Computed values

* Sr2OsH6 in No. 225, Va_Sr^0 defect, 72-atom cell, from the pure elements: hybrid DFT (HSE06) (remark: doubtful: it includes the strain energy of another functional's geometry) defect formation enthalpy ΔHf 6.4 eV
* Sr2PdNi3Sn4 in P-4m2, neutral Ni-on-Sn antisite (site 3 of 3), 30-atom cell, from the pure elements: PET-OMat-S (machine-learned potential) defect formation enthalpy ΔHf 1.7 eV
* Mg8Pt2Bi3 in No. 65, Va_Pt^0 defect, 26-atom cell, from the pure elements: hybrid DFT (HSE06) (remark: doubtful: it includes the strain energy of another functional's geometry) defect formation enthalpy ΔHf 3.2 eV
* MnPt5P in No. 123, N_i^0 defect, 28-atom cell, from the pure elements: LAK (remark: doubtful: it includes the strain energy of another functional's geometry) defect formation enthalpy ΔHf 3.2 eV
* LaYRh4Si4 in P4/mmm, neutral Rh-on-La antisite, 40-atom cell, from the pure elements: r2SCAN+SOC defect formation enthalpy ΔHf 2.9 eV
* LiCa4B3N6 in No. 229, Va_B^0 defect, 28-atom cell, from the pure elements: WC (remark: doubtful: it includes the strain energy of another functional's geometry) defect formation enthalpy ΔHf 4.5 eV
* MgHgZn2Te4 in No. 160, Zn_Mg^0 defect, 32-atom cell, from the pure elements: DFT (PBEsol) defect formation enthalpy ΔHf 0.8 eV
* V6WGe in Amm2, neutral V vacancy (site 1 of 4), 32-atom cell, from the pure elements: hybrid DFT (HSE06) (remark: doubtful: it includes the strain energy of another functional's geometry) defect formation enthalpy ΔHf 3.0 eV
* Y8CTe3S3 in No. 166, Va_Te^0 defect, 30-atom cell, from the pure elements: optPBE-vdW (remark: doubtful: it includes the strain energy of another functional's geometry) defect formation enthalpy ΔHf 3.4 eV
* ZnIrF6 in No. 148, Zn_Ir^0 defect, 32-atom cell, from the pure elements: DFT (PBEsol) defect formation enthalpy ΔHf -1.7 eV
* Co6AlGe in No. 123, Ge_Al^0 defect, 32-atom cell, from the pure elements: SOGGA (remark: doubtful: it includes the strain energy of another functional's geometry) defect formation enthalpy ΔHf 0.3 eV
* W8Cr in No. 139, Cr_W^0 defect (14-fold site), 27-atom cell, W-rich: r2SCAN+rVV10 defect formation enthalpy ΔHf 0.1 eV
* Ba9In4N in P-1, neutral Ba-on-In antisite, 28-atom cell, from the pure elements: MACE-MPA-0 (machine-learned potential) defect formation enthalpy ΔHf 1.3 eV
* NbTi5C6 in No. 164, Va_C^0 defect (site 2 of 3), 48-atom cell, from the pure elements: DFT (PBEsol) defect formation enthalpy ΔHf 0.9 eV
* LaIr2CoAl4 in No. 166, Va_Al^0 defect (13-fold site), 32-atom cell, from the pure elements: DFT (PBEsol) defect formation enthalpy ΔHf 3.7 eV
* La3Rh2CuIn3 in P31m, neutral La-on-In antisite, 27-atom cell, from the pure elements: PET-OMat-S (machine-learned potential) defect formation enthalpy ΔHf 0.7 eV
* Ca2Pd3Sn2 in No. 160, Va_Ca^0 defect (13-fold site), 28-atom cell, from the pure elements: DFT (r2SCAN) (remark: doubtful: it includes the strain energy of another functional's geometry) defect formation enthalpy ΔHf 1.4 eV
* Au4AlP10 in No. 160, Al_Au^0 defect (4-fold site), 30-atom cell, from the pure elements: DFT (r2SCAN) defect formation enthalpy ΔHf 0.1 eV
* CaTl2O4 in No. 63, Va_Tl^0 defect, 42-atom cell, from the pure elements: MS0 (remark: doubtful: it includes the strain energy of another functional's geometry) defect formation enthalpy ΔHf 4.7 eV
* Pb2SeTe in No. 59, Pb_i^0 defect, 32-atom cell, from the pure elements: vdW-DF3-opt1 (remark: doubtful: it includes the strain energy of another functional's geometry) defect formation enthalpy ΔHf 1.7 eV
* BaIrRhO6 in No. 149, Rh_i^0 defect, 27-atom cell, from the pure elements: DFT (r2SCAN) (remark: doubtful: two programs disagree under PBEsol) defect formation enthalpy ΔHf -1.2 eV
* Hf3Zr3Nb2N8 in No. 12, Va_N^0 defect (site 3 of 4), 48-atom cell, from the pure elements: DFT (r2SCAN) defect formation enthalpy ΔHf 3.7 eV
* MnCoNi6 in C2/m, neutral Ni vacancy (next to 1 Co, 3 Mn and 8 Ni), 32-atom cell, from the pure elements: PET-OMat-S (machine-learned potential) defect formation enthalpy ΔHf 1.7 eV
* YSc2RhAl3Si2 in Amm2, neutral Y-on-Al antisite (site 2 of 2), 36-atom cell, from the pure elements: r2SCAN+D3(BJ)+SOC (remark: doubtful: it includes the strain energy of another functional's geometry) defect formation enthalpy ΔHf 2.0 eV
* HfW2TiO8 in Cmm2, neutral O vacancy (site 3 of 4), 24-atom cell, from the pure elements: DFT (PBEsol) defect formation enthalpy ΔHf 5.7 eV
* SnGe2Si5 in No. 121, Si_Ge^0 defect, 32-atom cell, from the pure elements: DFT (r2SCAN) defect formation enthalpy ΔHf 0.0 eV
* Zn2GeSi2O8 in No. 2, Va_O^0 defect (site 4 of 4), 26-atom cell, from the pure elements: DFT (r2SCAN) defect formation enthalpy ΔHf 4.0 eV
* Pt2AgS3 in P-3m1, neutral S-on-Pt antisite (6-fold site), 36-atom cell, from the pure elements: rev-vdW-DF2 (remark: doubtful: it includes the strain energy of another functional's geometry) defect formation enthalpy ΔHf 1.5 eV
* Pd3Ni3Ag2Sn4 in No. 10, Va_Pd^0 defect (14-fold site), 24-atom cell, from the pure elements: SevenNet-0 (machine-learned potential) defect formation enthalpy ΔHf 0.7 eV
* YbNi4Au in No. 216, Va_Ni^0 defect, 24-atom cell, from the pure elements: mBEEF (remark: doubtful: it includes the strain energy of another functional's geometry) defect formation enthalpy ΔHf 0.9 eV
* Hf2FePdCu2Al2 in No. 25, Cu_Hf^0 defect, 32-atom cell, from the pure elements: DFT (PBEsol) defect formation enthalpy ΔHf 1.5 eV
* TiAgF6 in No. 2, Cu_i^0 defect, 32-atom cell, from the pure elements: DFT (r2SCAN) defect formation enthalpy ΔHf -2.1 eV